rhombohedral Na3NiCr3S8 (R-3m, no. 166) by hybrid DFT (HSE06) => calculated E_gap 0.89 eV
rhombohedral Pu4MoO10 (R-3m, no. 166) by hybrid DFT (HSE06) => calculated E_gap 1.65 eV